Computed values

PBEsol on HSE06 geometries run on diamond (carbon), Cd at a substitutional site (Cd_{C}), charge +1, spin 3/2, about Td symmetry, nucleus: Cd with 12 C at 1.92 to 2.58 Å, part of the defect, 1.92 Å from the atom with the most spin finished: N↑ − N↓ in the atom's Voronoi cell = 0.310 electrons
PBEsol on HSE06 geometries run on zinc-blende gallium monoarsenide in F4̄3m, #216, complex of an As vacancy defect and a Zn dopant on a Ga site (v_{As}–Zn_{Ga}), charge -1, spin 1/2, about Cs symmetry, nucleus: Ga with 4 As at 2.45 to 2.46 Å, 4.14 Å from the atom with the most spin, mean of 2 alike (remark: this charge is never the stable one) finished: N↑ − N↓ in the atom's Voronoi cell = 0.027 electrons
HSE06 run on hafnium zirconate in Pc, #7, complex of interstitial O and a W dopant on a Hf site (Oᵢ–W_{Hf}), polar orthorhombic phase, Hf and Zr in alternate (001) planes, charge -1, spin 1/2, about C1 symmetry, nucleus: W with 7 O at 1.85 to 2.24 Å, part of the defect and with the most spin finished: N↑ − N↓ in the atom's Voronoi cell = 0.768 electrons, atomic s spin population ρ_s (PAW sphere) = 0.046 electrons, PAW-sphere p spin population of the atom = 0.003 electrons, atomic d spin population ρ_d (PAW sphere) = 0.745 electrons
PBEsol on HSE06 geometries run on beta-trisilicon tetranitride in P6₃/m, #176, complex of a Hf dopant on a Si site and a Ge dopant on a Si site (Hf_{Si}–Ge_{Si}), charge -1, spin 1/2, about C1 symmetry, nucleus: Si with 4 N at 1.65 to 1.74 Å, 3.09 Å from the atom with the most spin (remark: this charge is never the stable one) finished: N↑ − N↓ in the atom's Voronoi cell = 0.014 electrons
r2SCAN on HSE06 geometries run on wurtzite aluminium nitride, complex of a Zr dopant on an Al site and a Hf dopant on an Al site (Zr_{Al}–Hf_{Al}), charge 0, spin 1, about Cs symmetry, nucleus: Zr with 5 N at 2.09 to 2.79 Å, part of the defect and with the most spin (remark: the ground state is unsure) finished: N↑ − N↓ in the atom's Voronoi cell = 0.747 electrons
r2SCAN on HSE06 geometries run on monoclinic hafnium(IV) oxide in P2₁/c, #14, complex of a S dopant on an O site and a Nb dopant on a Hf site (S_{O}–Nb_{Hf}), charge -1, spin 1, on the O site with 3 Hf at a mean 2.08 Å, about C1 symmetry, nucleus: Nb with 6 O at 2.16 to 2.25 Å and 1 S at 2.34 Å, part of the defect and with the most spin finished: N↑ − N↓ in the atom's Voronoi cell = 1.386 electrons
PBEsol on HSE06 geometries run on monoclinic ZrO2 in P21/c, Ta on Zr's site next to interstitial O, charge 0, spin 1/2, about C1 symmetry, nucleus: Ta with 7 O at 1.94 to 2.31 Å, part of the defect, 3.73 Å from the atom with the most spin (remark: this charge is never the stable one) finished: N↑ − N↓ in the atom's Voronoi cell = 0.000 electrons
PBEsol on HSE06 geometries run on rutile tin(IV) oxide in P4₂/mnm, #136, complex of the H interstitial and a Zn dopant on a Sn site (Hᵢ–Zn_{Sn}), charge 0, spin 1/2, about C1 symmetry, nucleus: Sn with 6 O at 2.05 to 2.08 Å, 4.85 Å from the atom with the most spin finished: N↑ − N↓ in the atom's Voronoi cell = 0.000 electrons
r2SCAN on HSE06 geometries run on c-elemental silicon, W at a substitutional site (W_{Si}), charge -1, spin 1/2, about D2d symmetry, nucleus: Si with 3 Si at 2.35 to 2.36 Å and 1 W at 2.41 Å, 2.41 Å from the atom with the most spin, mean of 4 alike finished: N↑ − N↓ in the atom's Voronoi cell = 0.016 electrons
HSE06 run on monoclinic gallium sesquioxide, Nb dopant on a Ga site (Nb_{Ga}), charge +1, spin 1/2, on the Ga site with 6 O at a mean 2.00 Å, about Cs symmetry, nucleus: Nb with 6 O at 1.97 to 2.14 Å, part of the defect and with the most spin finished: N↑ − N↓ in the atom's Voronoi cell = 0.788 electrons, atomic s spin population ρ_s (PAW sphere) = 0.009 electrons, PAW-sphere p spin population of the atom = 0.006 electrons, atomic d spin population ρ_d (PAW sphere) = 0.774 electrons
PBEsol on HSE06 geometries run on cubic yttrium sesquioxide in Ia3̄, #206, Zn dopant on an Y site (Zn_{Y}), charge +1, spin 1, on the Y site with 6 O at a mean 2.28 Å, about C2 symmetry, nucleus: Y with 6 O at 2.24 to 2.33 Å, 2.26 Å from the atom with the most spin, mean of 2 alike (remark: a lower, rearranged state exists) finished: N↑ − N↓ in the atom's Voronoi cell = -0.011 electrons
HSE06 run on hafnium(IV) silicate in I4₁/amd, #141, complex of a Si-on-Hf antisite defect and a Si-on-Hf antisite defect (Si_{Hf}–Si_{Hf}), charge +2, spin 1, about C1 symmetry, nucleus: Si with 4 O at 1.60 to 1.68 Å, part of the defect, 3.99 Å from the atom with the most spin finished: N↑ − N↓ in the atom's Voronoi cell = 0.000 electrons
r2SCAN on HSE06 geometries run on zinc-blende indium monophosphide in F4̄3m, #216, complex of a C dopant on a P site and a C dopant on a P site (C_{P}–C_{P}), charge +1, spin 1/2, about Cs symmetry, nucleus: In with 3 P at 2.56 to 2.63 Å and 1 In at 3.08 Å, 4.02 Å from the atom with the most spin (remark: this charge is never the stable one) finished: N↑ − N↓ in the atom's Voronoi cell = 0.066 electrons
DD-PBE0 on HSE06 geometries run on zinc-blende gallium monophosphide in F4̄3m, #216, complex of an O dopant on a P site and a Mg dopant on a Ga site (O_{P}–Mg_{Ga}), charge -1, spin 1/2, about Cs symmetry, nucleus: Ga with 4 P at 2.36 to 2.37 Å, 3.9 Å from the atom with the most spin finished: N↑ − N↓ in the atom's Voronoi cell = 0.020 electrons
DD-PBE0 on HSE06 geometries run on 4H-carborundum, complex of a Sc dopant on a Si site and a P dopant on a Si site (Sc_{Si}–P_{Si}), 4H polytype, charge +1, spin 1/2, on the quasi-cubic site of Si and the quasi-cubic site of Si, about C1 symmetry, nucleus: Si with 4 C at 1.87 to 1.88 Å, 1.87 Å from the atom with the most spin finished: N↑ − N↓ in the atom's Voronoi cell = 0.002 electrons
PBEsol on HSE06 geometries run on tetragonal SrTiO3 in I4/mcm, Mo on Ti's site, charge -1, spin 3/2, about C4h symmetry, nucleus: Mo with 6 O at 2.02 Å, part of the defect and with the most spin (remark: some of the distortion may be the host's own) finished: N↑ − N↓ in the atom's Voronoi cell = 1.368 electrons